Calculated properties

PBEsol run on Pd9CuSn2 [P4/mmm] finished: volume per atom = 15.1 Å3/atom
SevenNet-0 (machine-learned potential) run on Mo3C2 [Cmcm], on the lattice of Fe3C2 finished: K_0 = 547 GPa
r2SCAN+rVV10 run on InGa6P3As4 [R3m] finished: calculated energy gap = 1.05 eV
MEAM (force field) run on D03-ordered triiron aluminide, uniaxial [111] strain of -3.6% finished: ΔE vs. the undeformed cell = 13.90 meV per atom, applied uniaxial stress (σ > 0 for tension) = -10.70 GPa
PET-OMat-S (machine-learned potential) run on In2Ga2Al3Sb7 [R3m] finished: lowest zone-center optical phonon frequency (negative if imaginary) = 22.62 cm-1
PBEsol run on NaMgSb [P4/nmm], -2% uniaxial strain along [110] (remark: without LO-TO splitting) finished: highest Γ-point phonon frequency = 282 cm-1
PBEsol run on Ga2Al5P4As3 [R3m] finished: volume per atom = 21.4 Å3/atom
r2SCAN run on Fe2Sn [P-3m1] (remark: doubtful) finished: E_form = 0.22 eV atom⁻¹
HSE06 run on K2PdH6 [Fm-3m] finished: calculated energy gap = 4.46 eV
WC run on Mg2LaSbO6 [R3] finished: direction-averaged hole mass m_h (harmonic mean) = 2.393 mₑ
HSE06 run on Nb6FeBi2 [P-62m] finished: volume per atom = 18.6 Å3/atom
PBEsol run on ScPd2Li [Fm-3m] finished: electronic density of states near the Fermi level (within about 0.2 eV) = 0.500 states/eV per atom, Fermi-surface average of v_F = 5.225 10⁵ m/s
PET-OMat-S (machine-learned potential) run on Ca4PtAg [C2/c] finished: E_form = -0.49 eV atom⁻¹
r2SCAN run on YZnAl4 [F-43m], on the lattice of YMgAl4 finished: electronic density of states near the Fermi level (within about 0.2 eV) = 0.625 states/eV per atom
PBEsol run on Fe8Al [I4/mmm] (remark: doubtful) finished: near-E_F spin polarization = 19.35 %
PBEsol run on SiC (carborundum) [P3m1], under +1.5% shear between [11-20] and [0001] finished: direction-averaged hole mass m_h (harmonic mean) = 0.618 mₑ, optical transition energy (median) = 7.179 eV, ΔE vs. the undeformed cell = 1.150 meV per atom, shear stress τ = 2.375 GPa; vs measured: unstrained SiC (phase not stated): hole mass = 1 m_e
PBEsol run on MoMnFeAl [F-43m] finished: lowest zone-center optical phonon frequency (negative if imaginary) = 194.9 cm-1
r2SCAN run on enargite-type copper selenophosphate, uniaxial [100] strain of +3% finished: longest center-to-vertex distance in the P coordination polyhedron = 2.292 Å, average Poisson strain = -0.869 %
r2SCAN run on MnFe3PdPt5 [Pmm2], fixed MnFe3PdNi5 cell (remark: doubtful: it relaxed to a cell whose proportions differ from the given one's by over 8%) finished: K_0 = 484 GPa
PET-OMat-S (machine-learned potential) run on WCrCo [Imma] finished: lowest zone-center optical phonon frequency (negative if imaginary) = 107.7 cm-1
MACE-MPA-0 (machine-learned potential) run on orthorhombic MnCoSi, uniaxial [010] strain of -2% finished: ΔE vs. the undeformed cell = 1.548 meV per atom, applied uniaxial stress (σ > 0 for tension) = -1.937 GPa
r2SCAN run on Ti2BiAs [R-3m], fixed Zr2BiAs cell finished: electronic density of states near the Fermi level (within about 0.2 eV) = 0.777 states/eV per atom, Fermi-surface average of v_F = 2.409 10⁵ m/s, Hill shear modulus = 27.34 GPa, Hill Young's modulus E_H = 68.84 GPa, elastic stiffness coefficient c11 = 84.89 GPa, elastic stiffness coefficient c12 = 38.20 GPa
Stillinger-Weber (force field) run on ZnCdHg3S2Te3 [Pm], (001) biaxial strain, ε = +1% finished: ΔE vs. the undeformed cell = 1.425 meV per atom, average in-plane stress (tensile positive) = 0.795 GPa
PBE0 run on In3AlSbP2As [Ima2], (001) biaxial strain, ε = -1% finished: calculated minimum direct band gap = 1.389 eV